Q: What does HSE06 give for the complex formed by Mg at the Hf position and Mg at the Hf position in ferroelectric orthorhombic HfO2 (charge -1, spin 1/2, about C1 symmetry, nucleus: Mg with 6 O at 2.05 to 2.30 Å, part of the defect, 3.19 Å from the atom with the most spin) (remark: this charge is never the stable one; the electron may be partly the host's own; the isotropic part lacks core polarization)?
A: The principal ²⁵Mg hyperfine value (smallest in size) is -0.45 MHz, the principal ²⁵Mg hyperfine value (middle in size) is -0.47 MHz and the principal ²⁵Mg hyperfine value (largest in size) is -2.05 MHz.

Task: estimate the HSE06 result for Pt at the Mg position in B1 MgO (charge +1, spin 1/2, about D4h symmetry, nucleus: Mg with 6 O at 2.07 to 2.18 Å, 4.24 Å from the atom with the most spin, mean of 4 alike) (remark: the isotropic part lacks core polarization).
Answer: principal ²⁵Mg hyperfine value (smallest in size) -0.41 MHz, principal ²⁵Mg hyperfine value (middle in size) -0.42 MHz and principal ²⁵Mg hyperfine value (largest in size) -0.70 MHz

Q: What does HSE06 give for B on C's site next to Mg on C's site in C in Fd-3m (charge +1, spin 1, about C3v symmetry, nucleus: Mg with 1 B at 1.87 Å and 11 C at 1.92 to 2.57 Å, part of the defect, 1.92 Å from the atom with the most spin) (remark: the isotropic part lacks core polarization)?
A: The principal ²⁵Mg hyperfine value (smallest in size) is 17.7 MHz, the principal ²⁵Mg hyperfine value (middle in size) is 17.7 MHz and the principal ²⁵Mg hyperfine value (largest in size) is 25.3 MHz.